DFT results

lithium scandate (LiScO2) (space group I4_1/amd), (001) surface plane | DFT (r2SCAN) | ionization energy: 5.02 eV
(100)-oriented AgAuS surface (space group P2_1/m) | DFT (r2SCAN) | ionization energy: 5.52 eV
Ca2CuO3 (space group Immm), (001) surface | DFT (r2SCAN) | ionization energy: 3.21 eV
(210)-oriented ordered ZnTe0.2Se0.8 surface (space group I-4) | DFT (r2SCAN) | ionization energy: 5.82 eV
Sc2SeS2 (space group Immm), (011) surface | DFT (r2SCAN) | ionization energy: 6.22 eV
(010)-oriented Ni5GeO4(BO3)2 surface (space group Pnma) | r²SCAN+U | ionization energy: 5.33 eV
(110)-oriented pyrochlore praseodymium stannate surface | DFT (r2SCAN) (remark: 4f levels left out) | ionization energy: 4.81 eV
Lu3AlO6 (space group R-3), (21-31) surface | DFT (r2SCAN) | ionization energy: 5.41 eV
(101)-oriented Cs2GeTe4 surface (space group Pnma) | r²SCAN+rVV10 | ionization energy: 4.04 eV
(11-20)-oriented ordered MgTe0.5Se0.5 surface (space group R3m) | r²SCAN+rVV10 | ionization energy: 5.98 eV
(001)-oriented MgZnSnO4 surface (space group P4_322) | DFT (r2SCAN) | ionization energy: 6.34 eV
magnesium metastannate (MgSnO3) (space group Cmcm), (011) surface plane | DFT (r2SCAN) | ionization energy: 6.93 eV
(112)-oriented ordered Mg0.5Zn0.5S surface (space group P-4m2) | DFT (r2SCAN) | ionization energy: 6.50 eV
CaCd2Se2S (space group Cmc21), (100) surface | r²SCAN+rVV10 | ionization energy: 6.68 eV
(010)-oriented CsCu2TaSe4 surface (space group Ama2) | r²SCAN+rVV10 | ionization energy: 4.20 eV
(10-11)-oriented HgAsO3 surface (space group P-31m) | DFT (r2SCAN) | ionization energy: 7.33 eV